Within r2SCAN, oxygen vacancy in 5:1:3 amorphous In-Ga-Zn oxide (In:Ga:Zn cation ratio) (remark: a learned potential made the glass; not checked against measurements; the RPA puts such levels lower in energy; leaves out sites that trap nothing; some of its traps are shallow in r2SCAN, and may ionise in a larger cell) is found to have a standard deviation over sites of the transition level (+2/0) of 0.22 eV, a standard deviation over sites of the transition level (+2/0, after any downhill hop at each charge) of 0.22 eV and a standard deviation over sites of the transition level (+2/0, with both charges kept at one site) of 0.23 eV. Within HISS, interstitial hydrogen in amorphous InGaZnO$_{4}$ quenched at 3 K/ps (remark: a learned potential made the glass; not checked against measurements) is found to have a standard deviation over sites of the transition level (+1/-1, counting only the hydride at -1) of 0.17 eV. an O vacancy filled by one H in amorphous In-Ga-Zn oxide, In:Ga:Zn atomic ratio 4:2:3 was studied in HSE06 (remark: a learned potential made the glass; not checked against measurements; the RPA puts such levels lower in energy; leaves out sites that trap nothing; some of its traps are shallow in r2SCAN, and may ionise in a larger cell), where its standard deviation over sites of the transition level (+1/-1) equals 0.24 eV and its standard deviation over sites of the transition level (+1/-1, after any downhill hop at each charge) equals 0.19 eV. an O vacancy that has trapped two H in amorphous In–Ga–Zn oxide of composition In:Ga:Zn = 1:4:1 was studied in HSE06 (remark: a learned potential made the glass; not checked against measurements; the RPA puts such levels lower in energy), where its standard deviation over sites of the transition level (+2/0) equals 0.33 eV and its standard deviation over sites of the transition level (+2/0, after any downhill hop at each charge) equals 0.26 eV. interstitial H in amorphous In-Ga oxide (In:Ga = 3:1) was studied in HSE06 (remark: a learned potential made the glass; not checked against measurements; the RPA puts such levels lower in energy; some of its traps are shallow in r2SCAN, and may ionise in a larger cell), where its standard deviation over sites of the transition level (+1/-1) equals 0.22 eV, its standard deviation over sites of the transition level (+1/-1, after any downhill hop at each charge) equals 0.19 eV and its standard deviation over sites of the transition level (+1/-1, counting only the hydride at -1) equals 0.20 eV. Within HISS, the H_O defect, a single H in place of O, in a-In$_{2}$O$_{3}$ (remark: a learned potential made the glass; not checked against measurements; only 7 of 21 sites gave a value; leaves out sites that trap nothing; some of its traps are shallow in r2SCAN, and may ionise in a larger cell) is found to have a standard deviation over sites of the transition level (+1/-1) of 0.17 eV and a standard deviation over sites of the transition level (+1/-1, after any downhill hop at each charge) of 0.16 eV. oxygen vacancy in 1:2:1 amorphous In-Ga-Zn oxide (In:Ga:Zn cation ratio) was studied in HISS (remark: a learned potential made the glass; not checked against measurements), where its standard deviation over sites of the transition level (+2/0) equals 0.39 eV, its standard deviation over sites of the transition level (+2/0, after any downhill hop at each charge) equals 0.40 eV and its standard deviation over sites of the transition level (+2/0, with both charges kept at one site) equals 0.36 eV. Within r2SCAN, interstitial O in amorphous Ga2O3 (remark: a learned potential made the glass; not checked against measurements, and a related check on crystals missed) is found to have a standard deviation over sites of the transition level (0/-2) of 0.20 eV and a standard deviation over sites of the transition level above valence band (0/-2) of 0.24 eV. Within r2SCAN, a V_O filled by one H in amorphous In-Ga-O, In:Ga = 1:5 (remark: a learned potential made the glass; not checked against measurements; the RPA puts such levels lower in energy; some of its traps are shallow in r2SCAN, and may ionise in a larger cell) is found to have a standard deviation over sites of the transition level (+1/-1) of 0.25 eV and a standard deviation over sites of the transition level (+1/-1, after any downhill hop at each charge) of 0.28 eV. Within HSE06, Cl_O in amorphous In-Ga-Zn-O (In:Ga:Zn = 3:2:1) (remark: a learned potential made the glass; not checked against measurements; some of its traps are shallow in r2SCAN, and may ionise in a larger cell) is found to have a standard deviation over sites of the transition level (+1/-1) of 0.35 eV. interstitial O in non-crystalline In-Ga oxide of metal ratio In:Ga = 1:1 was studied in HSE06 (remark: a learned potential made the glass; not checked against measurements, and a related check on crystals missed), where its standard deviation over sites of the transition level (0/-2) equals 0.18 eV and its standard deviation over sites of the transition level above valence band (0/-2) equals 0.19 eV. Within HISS, an O vacancy holding one H in amorphous In-Zn oxide (In:Zn = 2:1) (remark: a learned potential made the glass; not checked against measurements; leaves out sites that trap nothing; some of its traps are shallow in r2SCAN, and may ionise in a larger cell) is found to have a standard deviation over sites of the transition level (+1/-1) of 0.37 eV and a standard deviation over sites of the transition level (+1/-1, after any downhill hop at each charge) of 0.33 eV.